Calculated properties

At the LDA level, Y<sub>2</sub>BiO<sub>2</sub> [I4/mmm] shows a D(E) averaged from about 0.4 eV below to about 0.4 eV above E<sub>F</sub> of 0.127 states/eV per atom.
At the PBEsol level, a neutral zinc antisite on the silver site (11-fold site) in Ag<sub>6</sub>ZnSn<sub>2</sub> [Immm] (27-atom supercell) shows a D(E) averaged from about 0.4 eV below to about 0.4 eV above E<sub>F</sub> of 0.309 states/eV per atom.
At the LDA level, MgIn<sub>2</sub>Bi [P4/mmm] (remark: doubtful) shows a D(E) averaged from about 0.4 eV below to about 0.4 eV above E<sub>F</sub> of 0.435 states/eV per atom.
At the HSE06 level, substitutional nickel on the silicon site (site 2 of 2) in YSi<sub>3</sub> [I4/mmm] (1-in-24 replacement) shows a D(E) averaged from about 0.4 eV below to about 0.4 eV above E<sub>F</sub> of 0.294 states/eV per atom.
According to SG4, TiMoAl<sub>4</sub> [I-4m2] has a D(E) averaged from about 0.4 eV below to about 0.4 eV above E<sub>F</sub> of 0.640 states/eV per atom.
According to TASK, BaCa<sub>2</sub>Mg<sub>9</sub> [R-3m] has a D(E) averaged from about 0.4 eV below to about 0.4 eV above E<sub>F</sub> of 0.498 states/eV per atom.
According to AM05, substitutional magnesium on the aluminum site in CsCl-type RuAl (1-in-16 replacement) has a D(E) averaged from about 0.4 eV below to about 0.4 eV above E<sub>F</sub> of 0.813 states/eV per atom.
According to HSE06, substitutional oxygen on the carbon site (next to 4 Hf and 2 Zr) in HfZr<sub>2</sub>C<sub>3</sub> [I4/mmm] (1-in-15 replacement) has a D(E) averaged from about 0.4 eV below to about 0.4 eV above E<sub>F</sub> of 0.124 states/eV per atom.
At the r²SCAN level, Ge substituting for Se in PdSe [P42/m] (1 in 16) shows a D(E) averaged from about 0.4 eV below to about 0.4 eV above E<sub>F</sub> of 0.290 states/eV per atom.
At the r²SCAN level, substitutional carbon on the boron site in Zr<sub>3</sub>InB [Pm-3m] (25% C doping) shows a D(E) averaged from about 0.4 eV below to about 0.4 eV above E<sub>F</sub> of 0.511 states/eV per atom.
At the r²SCAN level, a neutral Zn-on-Ni antisite (site 1 of 2) in Ni6ZnSn [P-6m2] (24-atom cell) shows a D(E) averaged from about 0.4 eV below to about 0.4 eV above E<sub>F</sub> of 0.861 states/eV per atom and a maximum local spin moment of 0.221 Bohr magnetons.
According to HSE12s, SnSeTe [Pnma] has a D(E) averaged from about 0.4 eV below to about 0.4 eV above E<sub>F</sub> of 0.096 states/eV per atom.
According to HSE06, a neutral vacant zinc site in CaAgZn<sub>4</sub> [F-43m] (24-atom supercell) (remark: doubtful) has a D(E) averaged from about 0.4 eV below to about 0.4 eV above E<sub>F</sub> of 0.297 states/eV per atom.
According to r²SCAN, substitutional cobalt on the nickel site in Nb<sub>5</sub>Ni<sub>4</sub>P<sub>4</sub> [P-1] (1-in-8 replacement) has a D(E) averaged from about 0.4 eV below to about 0.4 eV above E<sub>F</sub> of 0.506 states/eV per atom.
According to HSE06, In<sub>6</sub>AlGaAs<sub>6</sub>P<sub>2</sub> [I4/mmm] has a D(E) averaged from about 0.4 eV below to about 0.4 eV above E<sub>F</sub> of 0.404 states/eV per atom.
At the AM05 level, TaAsSe [Immm] shows a D(E) averaged from about 0.4 eV below to about 0.4 eV above E<sub>F</sub> of 0.524 states/eV per atom.
At the PBEsol level, a neutral vacant copper site (next to 8 Au and 6 Cu) in MgAu<sub>5</sub>Cu<sub>4</sub> [P4/mmm] (40-atom supercell) shows a D(E) averaged from about 0.4 eV below to about 0.4 eV above E<sub>F</sub> of 0.295 states/eV per atom.
According to SOGGA, BaAuIn<sub>2</sub>Si [I4mm] has a D(E) averaged from about 0.4 eV below to about 0.4 eV above E<sub>F</sub> of 0.372 states/eV per atom.
According to PBEsol, W substituting for Mo (3-fold site) in HfMoCN [P31m] (1 in 9) has a D(E) averaged from about 0.4 eV below to about 0.4 eV above E<sub>F</sub> of 0.428 states/eV per atom.
According to r2SCAN+D3(BJ), a neutral gallium antisite on the tellurium site (next to 1 Ga and 5 In) in ordered In<sub>0.625</sub>Ga<sub>0.375</sub>Te [I4/mmm] (32-atom supercell) has a D(E) averaged from about 0.4 eV below to about 0.4 eV above E<sub>F</sub> of 0.361 states/eV per atom.
At the r²SCAN level, Re substituting for Mo in beta-MoB2 [R-3m] (1 in 8) shows a D(E) averaged from about 0.4 eV below to about 0.4 eV above E<sub>F</sub> of 0.262 states/eV per atom.
At the PBEsol level, Ti substituting for Hf in LaHf2Pd9 [P4/mmm] (1 in 4) shows a D(E) averaged from about 0.4 eV below to about 0.4 eV above E<sub>F</sub> of 0.162 states/eV per atom.
According to SG4, substitutional zirconium on the gallium site in V<sub>2</sub>GaC [P6<sub>3</sub>/mmc] (1-in-8 replacement) has a D(E) averaged from about 0.4 eV below to about 0.4 eV above E<sub>F</sub> of 0.605 states/eV per atom.
At the HSE06 level, substitutional tungsten on the hafnium site (site 1 of 3) in Hf<sub>3</sub>VN<sub>4</sub> [R-3m] (5.56% W doping) (remark: doubtful: the cell isn't fully relaxed) shows a D(E) averaged from about 0.4 eV below to about 0.4 eV above E<sub>F</sub> of 0.246 states/eV per atom.